crystal; symmetry; case; method; result
TaVCo4; F-43m; -3.6% uniaxial strain along [001], other dimensions held; PBEsol; "mean distance to the closest neighbouring atom 2.380 angstrom; shortest V–X distance (X in the first shell) 2.619 angstrom; longest V bond length in the first coordination shell 2.794 angstrom"
niobium(IV) sulfide; -; free-standing 2D crystal, -1.5% in-plane biaxial strain; PBEsol; "mean distance to the closest neighbouring atom 2.453 angstrom; thickness between the outermost atoms 3.127 angstrom; shortest Nb–X distance (X in the first shell) 2.453 angstrom; longest Nb bond length in the first coordination shell 2.453 angstrom"
zirconium(III) nitride; #194; +1.6% equibiaxial strain in (0001), other strain components zero; PBEsol; "mean distance to the closest neighbouring atom 2.302 angstrom; shortest Zr–X distance (X in the first shell) 2.302 angstrom; longest Zr bond length in the first coordination shell 2.302 angstrom"
In5GaAs6; #8; +4.5% [001]/[010] shear strain; PBE; "mean distance to the closest neighbouring atom 2.595 angstrom; shortest In–X distance (X in the first shell) 2.638 angstrom; longest In bond length in the first coordination shell 2.709 angstrom"
K2PtC2; #164; +1.8% [11-20]/[1-100] shear strain; PBE; "mean distance to the closest neighbouring atom 2.123 angstrom; shortest Pt–X distance (X in the first shell) 1.972 angstrom; longest Pt bond length in the first coordination shell 1.972 angstrom"
Li2TaNbO6; #5; +1% equibiaxial strain in (100), other strain components zero; PBEsol; "mean distance to the closest neighbouring atom 1.976 angstrom; shortest Ta–X distance (X in the first shell) 1.959 angstrom; longest Ta bond length in the first coordination shell 2.037 angstrom"
TiSiO4; I-4; on the lattice of SnSiO4; PBE; "mean distance to the closest neighbouring atom 1.662 angstrom; mean bond length between the Ti site and its 4 nearest neighbours 1.810 angstrom"
TiRh; #123; +3.6% equibiaxial strain in (001), other strain components zero; r2SCAN; "mean distance to the closest neighbouring atom 2.748 angstrom; shortest Rh–X distance (X in the first shell) 2.748 angstrom; longest Rh bond length in the first coordination shell 3.047 angstrom"